Computed values

Within HSE06 on r²SCAN+rVV10 geometries, a freestanding HfO2 membrane with (001) faces and 6 cation layers, derived from the centrosymmetric Pbcn polymorph (H2O adsorbed on both surfaces at 1 per 28 Å² each, indexed to lattice parameters 4.9, 5.7 and 5.2 Å) (remark: the same calculation in r2SCAN+rVV10 missed its lab check) is found to have a surface energy σ (mean of both faces, relative to the crystal and free H2O at 0 K) of 0.7 J m⁻² and an E_ads per H2O on the clean slab (negative if exothermic) of -1.646 eV. Within HSE06 ΔSCF on r²SCAN+rVV10 geometries, a surface Zn atom (bonded to 3 O, and to 2 F of the adsorbate; 3.1 Å below the adsorbate-free surface's top heavy atom) beside reacted F2 (split into F (on Ga and Zn) and F (on Zn)) on bare, unpassivated amorphous InGaZnO4 (adsorption density 0.86 nm⁻²) (remark: its lab check passed, but had no case like this; one small patch, and a learned potential made the glass; other products may be lower) is found to have a XPS chemical shift of Zn 2p3/2 from the substrate component of 0.49 eV. Within ωB97M-V//ωB97X-D3(BJ), the gas-phase dissociative electron attachment e⁻ + MoCl3(PMe3) → MoCl2(PMe3)⁻ + Cl (remark: not checked against measurements; a ground state's spin is unsure) is found to have a thermodynamic threshold energy at 0 K of 2.72 eV. the gas-phase abstraction Pt(CH3)2(cod) + H → Pt(cyclo[CH2CH2CHCHCH2CHCHCH])(CH3)2 + H2 (cod: 1,5-cyclooctadiene) was studied in r²SCAN-D4//ωB97X-D3(BJ) (remark: the same calculation in ωB97M-V missed its lab check on activation energies), where its enthalpy barrier at 298 K with respect to the free reactants on the doublet potential energy surface equals -14.7 kJ mol⁻¹. Within r²SCAN+rVV10, the reaction H2S(g) → S(surface) + H2(g) on initially unpassivated nickel (100) surface with sulfur adsorbed to an areal density of 4.2 atoms/nm² (0.96 nm² supercell) (remark: this method missed its lab check) is found to have an integral reaction energy at this coverage, averaged from zero coverage of -2.95 eV. the gas-phase dissociative ionization e⁻ + TiCl3(SMe) → TiCl3⁺ + SMe + 2 e⁻ was studied in ωB97M-V//ωB97X-D3(BJ) (remark: not checked against measurements), where its thermodynamic threshold energy at 0 K equals 11.60 eV. One H2 molecule in amorphous organosilica (SiCOH) with a quarter of its siloxane linkages replaced by Si-CH2-Si (represented by Si32C16O48H32) (at the bottleneck of one cell, ring of 9 Si, 3 C and 6 O atoms, centered 1.06 Å from the nearest atom of the unperturbed glass, shortest contact H–H 1.94 Å) was studied in r²SCAN+rVV10 (remark: not checked against measurements; the glass is a bond-switching model), where its activation energy for permeation, from the gas phase to the top of the easiest path through the glass equals 0.46 eV, its activation energy for diffusion, from the most stable site to the top of the easiest path through the glass equals 0.57 eV and its permeation-barrier zero-point correction ΔE_ZPE equals 0.11 eV. Within r²SCAN+rVV10, 6-atom ruthenium cluster on the (110) surface of tantalum (minimum-energy surface-parallel geometry) is found to have a minimum Ru-Ru interatomic distance in the cluster of 2.84 angstrom, a nearest-neighbor distance to a surface Ta atom of 2.41 angstrom, a net Bader charge of the cluster of -4.99 e, a μ_spin(cluster), Hirshfeld of 0.0 Bohr magnetons and a cluster–support adhesion energy, E_adh (gas-phase cluster fixed in the adsorbed geometry as reference, positive for binding) of 33.80 eV. Ti on Ga's site next to a vacancy of Ga in β-Ga2O3 (C2/m) (charge 0, spin 1, on the Ga site with 4 O at a mean 1.84 Å and the Ga site with 4 O at a mean 1.84 Å, about C2h symmetry, nucleus: Ga with 4 O at 1.83 to 1.86 Å, 4.28 Å from the atom with the most spin, mean of 2 alike) was studied in PBEsol on HSE06 geometries, where its nuclear quadrupole coupling constant (NQCC) of gallium-69 equals 14.7 MHz and its spin-up minus spin-down electron count in the atom's Voronoi cell equals 0.000 electrons. Within RPBE//rev-vdW-DF2, chlorine transfer from adsorbed SiHCl2 to the Si-terminated (10-11) surface of hexagonal MoSi2 to form adsorbed SiHCl is found to have an Ea from the adsorbed reactant of 0.08 eV. gaseous FeI (name: iron monoiodide) was studied in PBE0-D3(BJ)//ωB97X-D3(BJ) (remark: not checked against measurements; probably a little low, as the bonds to iodine come out too short), where its negative-ion vertical detachment energy equals 1.69 eV. Within transition-state theory on r²SCAN+rVV10, the reaction [C4H7O2]* + Mo(CO)6 → [C4H7O2]Mo(CO)5* + CO at a full inhibitor layer of butanoic acid (bound by nPrCOOH + NH2* → C4H7O2* + NH3; 4.3 per nm²) on NH2/NH-terminated amorphous Si3N4 (4.3 NH2/nm², 4.3 NH/nm²) (10 Pa gas pressure, 1.16 nm² cell) (remark: not checked against measurements; its edge-sharing tetrahedra may be unusually reactive; one patch of a glass that a learned potential made; the slab has a lower form; with estimated vibrations) is found to have a log10 of the net rate per site in s⁻¹ at 150 °C, for this reaction in the absence of competing ones of -11.6, a log10 of the net rate per site in s⁻¹ at 250 °C, for this reaction in the absence of competing ones of -9.4 and a log10 of the net rate per site in s⁻¹ at 350 °C, for this reaction in the absence of competing ones of -7.9. The reaction O-H* + TiBr4 → O-TiBr3* + HBr at a full inhibitor layer of (dimethylamino)trimethylsilane (bound by SiMe3(NMe2) + H* → SiC3H9* + C2H7N; 0.7 per nm²) on methylated a-SiO2 (SiOCH model) with 2.8 Si-CH3 and 1.4 OH per nm² (10 Pa gas pressure, 1.45 nm² cell) was studied in transition-state theory on r²SCAN+rVV10 (remark: not checked against measurements; one patch of a glass that a learned potential made; the slab may have a lower form; with estimated vibrations), where its Arrhenius activation energy of the reaction from the adsorbed state at 400 °C equals 0.89 eV, its base-10 logarithm of the Arrhenius A factor for reaction from the adsorbed precursor state in s⁻¹ at 400 °C equals 13.1, its decadic logarithm of the rate coefficient in s⁻¹ for reaction out of the adsorbed state at 400 °C equals 6.4, its log10 of the reverse rate constant in s⁻¹ at 400 °C equals 8.4, its activation energy from the local Arrhenius slope for gaseous product desorption at 400 °C equals 0.29 eV and its log10(ν_des / s⁻¹) of the gaseous product at 400 °C equals 13.7. Mg at the Σ11 (113)[1-10] symmetric tilt grain boundary in fcc Cu (substituting for Cu 1.2 Å from the boundary plane, one solute atom per 0.85 nm²) was studied in DFT (r2SCAN) (remark: this method missed its lab check), where its solute segregation energy, referenced to a substitutional site in bulk Cu (negative values favour segregation) equals -0.11 eV. Within r²SCAN ΔSCF on r²SCAN+rVV10 geometries, a surface Co atom (bonded to H and 9 Co; level with the adsorbate-free surface's top heavy atom; one of 4 alike) beside reacted H2S (split into S (on Co) and 2 × H (on Co)) on bare Co(0001) slab (adsorption density 1.19 nm⁻²) (remark: its calibration, in a metal, may not carry over; other products may be lower; about the mean of a spin-split line) is found to have a binding energy of the Co 2p3/2 photoemission line (zero at the Fermi level, calibrated using one measured line) of 778.40 eV. gaseous TeO (name: tellurium monoxide) was studied in ωB97X-D3(BJ), where its interatomic distance d(Te-O) equals 1.804 angstrom. Within ωB97X-D3(BJ), the entrance-channel complex of the gas-phase Al(CH3)3 + Si(NH2)(OSiH3)3 → Al(CH3)2(NH2) + Si(CH3)(OSiH3)3 reaction (singlet; second reactant: a molecular model of an amino group on oxide; surface modeled: silicon oxynitride) is found to have a ΔS with respect to the free reactants at 298 K and 1 bar of -197.4 J/(mol K) and a q_Hirshfeld (first reactant fragment) of -0.26 e. Ag_Al at the ISF on the (111) plane in Al (Fm-3m) was studied in r²SCAN (VASP), where its V_rel (far from the fault) equals 1.8 Å³. Within DFT (r2SCAN), substitutional C on the Ga site at a perfect screw dislocation in GaAs (F-43m) (Burgers vector 1/2⟨110⟩, line along ⟨110⟩, core structure: glide set, reconstructed with a double period, one defect per 16.0 Å of line) is found to have a nearest-neighbour distance of C in the bulk, charge state +1 of 2.11 angstrom and a q_Löwdin(C), bulk, defect charge +1 of -0.46 e. Co diffusing interstitially in hexagonal La2O3 (P-3m1) (path: the lowest for long-range travel within one plane, charge 0) was studied in DFT (r2SCAN) (remark: a rival form or path lies close; the supercell may bias an open shell's anisotropy; not checked against measurements), where its lowest principal value of the elastic dipole difference, saddle point minus orientation-averaged ground state (positive = expansive) equals -9.6 eV, its intermediate principal value of the saddle-point elastic dipole tensor relative to the orientation-averaged ground state (positive = expansive) equals -6.9 eV and its ΔP_max, largest principal elastic dipole of the transition state after subtracting the orientation-averaged ground-state dipole (positive for dilatation of the crystal) equals 1.9 eV. The etch step (*Si)(*SiH)SiF2 + HF(g) + H2O(g) → (*Si)SiF3 + *SiH2 + H2O(g) (HF breaking the Si-Si chain bond, with H2O as the proton's relay; once the site has reacted with 1 HF) on Si(110) with a monolayer of H (one on each outermost Si atom) (cell area 1.25 nm²) was studied in transition-state theory on HSE06-D3(BJ)//r²SCAN+rVV10 with a CCSD(T) cluster correction (remark: r2SCAN+rVV10 missed its lab check on barriers; a lower path may exist), where its log10(k/s⁻¹) for barrier crossing from the adsorbed state at 25 °C equals -15.4, its log10(k/s⁻¹) for barrier crossing from the adsorbed state at 250 °C equals -4.2 and its log10(k/s⁻¹) for barrier crossing from the adsorbed state at 600 °C equals 1.8. Within DFT (r2SCAN), a Ga atom (neighbours O at 1.79, 1.83, 1.91 and 1.91 Å; nearest metal Ga at 2.99 Å; 2.95 Å from the defect) at interstitial H (charge 0; as H on metal; nearest metals Zn at 1.9 Å, Ga at 2.2 Å, Ga at 2.8 Å, Ga at 2.9 Å and Ga at 3.0 Å) in amorphous oxide of Ga and Zn in the atomic ratio 5:1 (remark: a learned potential made the glass; this method's Ga and In couplings were 30 to 70% too small in two measured radicals; the isotropic part lacks core polarization; this form is never the stable one in HSE06) is found to have a Fermi contact term of the ⁶⁹Ga nucleus of -17.2 MHz, a smallest-magnitude principal value of the ⁶⁹Ga hyperfine tensor of -16.5 MHz, a ⁶⁹Ga hyperfine coupling Ayy (intermediate-magnitude principal value) of -17.3 MHz and a ⁶⁹Ga hyperfine tensor eigenvalue of greatest magnitude of -17.7 MHz. the aqueous cleavage of the Si-O bond of Si-OH at a corner of the cube Si8O12, whose other corners bear H (a cluster model of SiO2) by HF (3 further explicit waters, etchant at 1 mol/L, associative path) was studied in ωB97M-V/C-PCM//B3LYP-D4 (remark: this method missed its lab check; the change with temperature is unreliable), where its log10 of the pseudo-first-order Eyring rate constant per bond in s⁻¹ at 80 °C and 1 mol/L etchant equals 4.3. (cyclopentadienyl)trimethoxohafnium adsorbed on a full inhibitor layer of acetylacetone (enol) (bound by Hacac → C5H7O2* + ½ H2; 2.5 per nm²), less one molecule per cell, on Ru(0001) (clean surface) (surface cell area 1.57 nm²) was studied in rev-vdW-DF2//r²SCAN+rVV10 (remark: not checked against measurements), where its energy change on adsorption of the intact molecule (negative if bound) equals -0.79 eV.